| Crystal | Symmetry | Theory | Remark | E_mix (ref. Ti3Ge and Nb3Ge, both Cmcm) [meV atom⁻¹] |
|---|---|---|---|---|
| GeNb2Ti | No. 63 | LDA | doubtful: it includes the strain energy of another functional's geometry | 46.56 |